| Formula | Symmetry | Case | Theory | Remark | Result |
|---|---|---|---|---|---|
| α-SrTa₂O₆ | - | Ru dopant on a Ta site (Ru_Ta), 1/8 substitution | r2SCAN+D3(BJ)-ATM | - | total spin magnetic moment of the cell 3 μ_B; highest spin magnetic moment among all atomic sites 1.706 μ_B |
| tetragonal VSiSb | P4/nmm | neutral antisite Si on the Sb sublattice (Si_Sb), periodic cell with 24 atoms | r2SCAN | - | mean density of states in a window of roughly ±0.4 eV centred on E_F 0.314 states/eV per atom |
| Bi2Sb2S3Te3 | - | neutral Bi-on-Te antisite (next to 2 Bi and 1 Sb) in a sheet, 20-atom cell | r2SCAN | doubtful | WF 5.22 eV |
| tetragonal Mg₂Ir₂Si (100) surface | P4/mbm | film thickness 6.1 Å | r2SCAN+SOC | - | WF 3.89 eV |
| Hf2Ni2GaBi | I-42d | - | PET-OMat-S (machine-learned potential) | without LO-TO splitting | ω_max(Γ) 240 cm⁻¹ |
| rhombohedral NiAg₂Cu₄ (11-20) surface | R3m | film thickness 4.0 Å | HSEsol | doubtful: it includes the strain energy of another functional's geometry | specific surface energy 1.27 J m⁻² |
| Pd₈AgZn₂ | - | slab model of the (010) surface, roughly 10 angstroms thick, using the ordered phase's crystallographic axes, outermost palladium atoms replaced by nickel | HSE06 | doubtful: the cells may differ in a second way, such as a distortion that only some of them made, so their differences needn't come from the stated change | WF 4.54 eV |
| Sc2InGa4AlAs8 | Pm | - | PET-OMat-S (machine-learned potential) | - | ΔH_f -0.42 eV/atom |
| FeSi-type RuSi | - | Nb dopant on a Ru site (Nb_Ru), 1/16 substitution | r2SCAN | - | substitutional energy 1.06 eV |
| WRu3 | I4/mmm | (100) surface, 3.8 Å film | HSE12 | doubtful: it includes the strain energy of another functional's geometry | specific surface energy 3.29 J m⁻² |
| orthorhombic W₂SSe₃ | Pmm2 | As dopant on a Se site (As_Se) (site 1 of 3), 1/12 substitution | SevenNet-l3i5+D3(BJ) (machine-learned potential) | - | substitutional energy 0.89 eV |
| monoclinic TeO₃ | C2/m | nanosheet, 1 monolayer | r2SCAN+D3(BJ) | - | hole eff. mass (directional harmonic avg.) 4.650 m0 |
| orthorhombic CsRbBr₂F₂ | Cmcm | - | PBEsol | - | electron effective mass m* 1.13 m0 |
| monoclinic SnIrPtO₆ | Cm | - | LDA | doubtful | volume per atom 11.5 Å³ per atom |
| FrKCl2 | R-3m | - | r2SCAN | - | volume per atom 37.9 Å³ per atom |
| tetragonal Ir₈Pd (100) surface | I4/mmm | film thickness 8.1 Å | r2SCAN | - | WF 4.84 eV |
| tetragonal Ca₂Pt₄ZnSi₃ | P-4m2 | neutral vacancy on the Pt sublattice (V_Pt) (site 1 of 3), pure-element reservoirs, 40-atom supercell | r2SCAN+SOC | doubtful: it includes the strain energy of another functional's geometry | defect formation enthalpy ΔH_f 1.62 eV |
| K2Mg2Si2O7 | P-31m | (10-10) surface, 4.4 Å film | LDA | - | ionization potential 4.15 eV |
| monoclinic NbTi₃O₈ | Cm | neutral vacancy on the Ti sublattice (V_Ti) (site 1 of 3), periodic cell with 36 atoms | r2SCAN+D3(BJ)-ATM | - | mean density of states in a window of roughly ±0.4 eV centred on E_F 0.384 states/eV per atom |
| Cu2Ag3 | C2/m | - | GAM | doubtful: the k-mesh, or the interpolation on it, may be too coarse | mean density of states in a window of roughly ±0.4 eV centred on E_F 0.275 states/eV per atom |
| tetragonal MgHgTe₂ (110) surface | I-42d | film thickness 6.8 Å | r2SCAN+D3(BJ) | - | ionization potential 5.50 eV |
| tetragonal Sc₂PdCu₂ | I4/mmm | - | PET-OMat-S (machine-learned potential) | - | stiffness matrix element C44 48.34 GPa; polycrystalline Poisson's ratio ν (Hill average) 0.332; polycrystalline longitudinal sound velocity 4.889 km/s; v_t (polycrystal) 2.454 km/s; θ_D from the mean sound velocity 322.4 K |
| Y8ZnTe4Se3 | R-3m | neutral Te vacancy (site 1 of 2), 32-atom cell | r2SCAN | - | mean density of states in a window of roughly ±0.4 eV centred on E_F 0.472 states/eV per atom |
| orthorhombic WInO₄ | Cmmm | - | SevenNet-0 (machine-learned potential) | doubtful: it relaxed to a cell whose proportions differ from the given one's by over 8% | volume per atom 12.7 Å³ per atom |